Computed values

NbMo₄Si in No. 38 was studied in RPA@r2SCAN, where its mixing energy relative to Nb₅Si and Mo₅Si in the Cmmm structure equals -23.44 meV atom⁻¹.